DFT results

## SiGe (P63mc, No. 186), -4.5% biaxial strain in the (11-20) plane, other dimensions held
Tersoff (force field) results
lowest zone-centre optic mode frequency (negative when imaginary): 69.36 1/cm

## In2TeSe, two-dimensional crystal, +1% uniaxial strain in its plane, at right angles to a shortest lattice vector
HSE06 results
calculated Eg^dir: 1.879 eV

## LiRhSc2 (Fm-3m, No. 225)
PBEsol results
N(E) within ~0.2 eV of EF: 0.625 states/eV per atom
mean Fermi speed: 4.036 10⁵ m/s

## Ge2Si (I4/mmm, No. 139)
r²SCAN+rVV10 results
N(E) within ~0.2 eV of EF: 0.388 states/eV per atom
mean Fermi speed: 12.01 10⁵ m/s
relative energy E_rel (reference: P3m1 structure): 574.5 meV atom⁻¹

## PtCu5 (Cmmm, No. 65)
r2SCAN results
a-axis length: 3.692 Å
cell length b: 10.79 Å
unit-cell parameter c: 3.674 Å
mass density: 11.63 g/cc
average nearest-neighbour interatomic distance: 2.544 Å
shortest Pt–X distance (X in the first shell): 2.597 Å

## FeCoPtNi (Pmmm, No. 47)
PBE results
longest Co bond length in the first coordination shell: 2.621 Å

## InAl7P5As3 (Cm, No. 8)
r2SCAN results
me*: 0.35 mₑ

## SnSiS2Se2, two-dimensional crystal, +1.5% biaxial strain in its plane
LDA results
remark: doubtful
electron affinity (EA): 6.1 eV

## NbCr2Si6 (C222, No. 21), -1% biaxial strain in the (001) plane
PBEsol results
V/N: 12 Å³ per atom

## TiZrGeSi3 (C222, No. 21)
PBEsol results
formation energy per atom: -0.6 eV atom⁻¹

## InAl3N4 (P3m1, No. 156), -1.5% biaxial strain in the (0001) plane
PBEsol results
V/N: 11 Å³ per atom

## SnYSbTe4, sheet, on the lattice of SnBiSbTe4
PBE results
me*: 0.22 mₑ